DFT results

intermetallic TaAu3 (Fm-3m) / DFT (PBEsol) (remark: doubtful: the cell and its end members may not have kept one structure) / enthalpy of mixing ΔH_mix with respect to pure Im-3m tantalum and Im-3m gold: -28.94 meV per atom